Simulation summary

According to r2SCAN, L-antimony(III) oxide fluoride has a density of 4.91 g/cm³, an energy above competing phases of 29 meV/atom and a cohesive energy of 3.97 eV/atom.

According to PBEsol, trigonal MgSi11C11 (P3m1) has a density of 3.19 g/cm³ and an energy above competing phases of 20 meV/atom.

In the lab, NaSbS2 (β, NaCl type, high-temperature modification, Fm-3m) shows a density of 3.54 g/cm³ (directly measured, not X-ray density). According to r2SCAN+rVV10, monoclinic NaSbS2 (sodium metathioantimonite) (C2/c) has a density of 3.77 g/cm³ and a cohesive energy of 3.28 eV/atom.

According to PBEsol, hexagonal Mo4N3H (P6_3/mmc) has a density of 9.36 g/cm³, an energy above competing phases of 19 meV/atom and a states at Fermi level of 0.47 per eV per atom.

At the r2SCAN level, tetragonal SrAg3SF (P4/nmm) shows a density of 6.98 g/cm³, an energy above competing phases of 21 meV/atom and a states at Fermi level of 0.07 per eV per atom.

At the r2SCAN level, cubic Fe3Zn (Fm-3m) shows a density of 7.97 g/cm³, an energy above competing phases of 56 meV/atom, a cohesive energy of 3.82 eV/atom and a states at Fermi level of 0.37 per eV per atom.

According to r2SCAN+rVV10, orthorhombic TlCdAsSe3 (Pmn2_1) has a density of 5.85 g/cm³, an energy above competing phases of 31 meV/atom and a cohesive energy of 2.88 eV/atom.

According to r2SCAN, KTaSb2O6 (P-3m1) has a density of 4.69 g/cm³, an energy above competing phases of 142 meV/atom and a cohesive energy of 5.12 eV/atom.

At the r2SCAN+rVV10 level, monoclinic LiBe2GaSe4 (Pc) shows a density of 4.34 g/cm³, an energy above competing phases of 27 meV/atom and a cohesive energy of 3.87 eV/atom.

According to r2SCAN, tetragonal Lu5Y5Ni4Pt4Au2Sn2Bi4Sb4 (I-4) has a density of 10.29 g/cm³ and a cohesive energy of 4.87 eV/atom.

At the r2SCAN level, monoclinic SrAg6Al4Ge2O12 (C2/m) shows a density of 6.30 g/cm³, an energy above competing phases of 30 meV/atom, a cohesive energy of 5.07 eV/atom and a states at Fermi level of 0.03 per eV per atom.

At the r2SCAN level, monoclinic Ga2TaNb3O12 (Cm) shows a density of 6.54 g/cm³ and a cohesive energy of 6.38 eV/atom.

At the r2SCAN level, tetragonal Ba2NbO4 (I4/mmm) shows a density of 6.36 g/cm³, an energy above competing phases of 6 meV/atom, a cohesive energy of 6.15 eV/atom and a states at Fermi level of 0.30 per eV per atom.

According to r2SCAN, Rb6SrF8 (Fm-3m) has a density of 3.52 g/cm³ and a cohesive energy of 4.00 eV/atom.

According to r2SCAN, SrTa2Si4O14 (Amm2) has a density of 4.01 g/cm³, an energy above competing phases of 47 meV/atom and a cohesive energy of 6.72 eV/atom.

According to r2SCAN, orthorhombic ordered In0.5Ga0.5N (Pna2_1) has a density of 6.63 g/cm³, an energy above competing phases of 16 meV/atom and a cohesive energy of 4.06 eV/atom.

At the r2SCAN level, trigonal InGa12AlN14 (P3) shows a density of 6.02 g/cm³, an energy above competing phases of 13 meV/atom and a cohesive energy of 4.50 eV/atom.

According to r2SCAN, cubic BeWO4 (beryllium tungstate) (F-43m) has a density of 3.58 g/cm³, an energy above competing phases of 45 meV/atom and a cohesive energy of 6.34 eV/atom.

At the r2SCAN level, rhombohedral Fe8Al18Si5 (R-3) shows a density of 4.30 g/cm³, an energy above competing phases of 94 meV/atom and a cohesive energy of 4.19 eV/atom.

At the r2SCAN+rVV10 level, B6As2P (Fddd) shows a density of 3.70 g/cm³, an energy above competing phases of 51 meV/atom and a cohesive energy of 5.48 eV/atom.

According to r2SCAN+rVV10, monoclinic Rb2GeSbS4I (P2_1) has a density of 3.62 g/cm³, an energy above competing phases of 15 meV/atom and a cohesive energy of 3.39 eV/atom.

According to r2SCAN+U, triclinic CuMnO3 (P-1) has a density of 5.69 g/cm³ and an energy above competing phases of 3 meV/atom.

At the r2SCAN level, MgPd4Al3 (I4/mmm) shows a density of 7.59 g/cm³, an energy above competing phases of 12 meV/atom, a cohesive energy of 4.48 eV/atom and a states at Fermi level of 0.32 per eV per atom.

At the r2SCAN+U level, Cu3Ga2VO6 (C2/m) shows a density of 5.93 g/cm³ and an energy above competing phases of 19 meV/atom.